Computed values

We ran r²SCAN on gallogermanate iodide sodalite (Ga3Na4Ge3O12I) and found that its volume per atom is 17.3 Å³ per atom. When CsLiSeCl6 [P312] is calculated with r²SCAN + SOC, the magnitude of the valence-band spin splitting is 16 meV and the conduction-band spin splitting is 200 meV.